First-principles data

Hf at the Cu(111)/α-Al2O3(0001) coincidence interface with Al-terminated α-Al2O3, ground-state solute site, one solute per 0.72 nm² of interface, lattice-matched at 13:4 surface cells with a 13.9° twist, Al2O3 strained by -4.2% and -4.2% | DFT (r2SCAN) (remark: an idealized interface, with no sites tried inside the Al2O3) | minimum Hf-O distance from the solute: 2.04 Å | minimum Hf-Cu distance from the solute: 2.42 Å | Bader charge on the Hf solute atom: 2.14 e | Voronoi atomic volume of segregated Hf: 12.8 Å³